Calculated properties

| crystal | symmetry | case | method | remark | result |
|---|---|---|---|---|---|
| Cu2STe | P-4m2 | - | r²SCAN | - | product of resistivity and electron mean free path in the ab plane 10.89 10⁻¹⁶ Ω m²; product of resistivity and electron mean free path along the c direction 25.09 10⁻¹⁶ Ω m² |
| CsBr2 | C2/m | on the lattice of FrBr2 | HSE06 | - | computed electronic band gap 3.3 eV |
| tetragonal AgGa3P2Se2 | P-4m2, tetragonal | - | vdW-DF3-opt1 | - | formation energy per atom -0.4 eV per atom |
| BaMg4Ga2Pb | P4/mmm | - | HSE06 | - | computed electronic band gap 0.0 eV |
| CaSnTe2 | R-3m | - | mBEEF | - | formation energy per atom -1.0 eV per atom |
| GaB4P5 | R3m | - | AM05 | doubtful: it includes the strain energy of another functional's geometry | formation energy per atom -0.3 eV per atom |
| TiSi2C3 | I-4m2 | +1.5% uniaxial strain along [001], other dimensions held | PBEsol | - | strain-induced change in total energy 2.395 meV per atom; σ_uniaxial (tensile > 0) 4.869 GPa |
| trigonal ordered InP0.5As0.25Sb0.25 | P3m1, trigonal | -3% biaxial strain in the (0001) plane, other dimensions held | r²SCANh+SOC | - | computed direct gap Eg,dir 0.286 eV; strain-induced change in total energy 24.68 meV per atom; mean in-plane normal stress in the tension-positive convention -4.936 GPa |
| trigonal Ga2NAs | P3m1, trigonal | +1% biaxial strain in the (11-20) plane | PBEsol | - | lowest optical-branch frequency at the BZ center (negative for an imaginary mode) 47.51 1/cm |
| triclinic CdAl2SeTe3 | P1, triclinic | on the lattice of ZnAl2SeTe3 | LDA | - | computed electronic band gap 1.6 eV |
| In4AlPSb4 | I-4m2 | - | PET-OMAD-S (machine-learned potential) | without LO-TO splitting | ω_max(Γ) 310 1/cm |
| trigonal Ba3Ag2Cd2As4 | P-3m1, trigonal | on the lattice of Ba3Au2Cd2As4 | r²SCAN | without LO-TO splitting | ω_max(Γ) 169 1/cm |
| rhombohedral ordered ZnSe0.6Te0.4 | R3m, rhombohedral | - | Stillinger-Weber (force field) | - | second-order elastic constant C44 26.41 GPa; Poisson's ratio νH in the Hill approximation 0.317; longitudinal acoustic velocity (polycrystalline average) 4.734 km/s; polycrystalline shear wave velocity 2.452 km/s; Debye temperature (elastic) 279.1 K |
| Cu2ZnGeTe4 | I-4 | - | LDA | - | computed electronic band gap 0.0 eV |
| Ru2Ir2Co | Immm | - | r²SCAN | - | ρ 16.09 g cm⁻³; average nearest-neighbor distance 2.558 Å; cell length a 2.681 Å; unit-cell parameter b 3.744 Å; c-axis lattice parameter 13.28 Å; mean bond length between the Ir site and its 12 nearest neighbours 2.691 Å |
| orthorhombic CuZn2Al | Pmmn, orthorhombic | - | r²SCAN+rVV10 | - | density of electronic states g(E) within roughly 0.2 eV on either side of the Fermi level 0.203 states/eV per atom |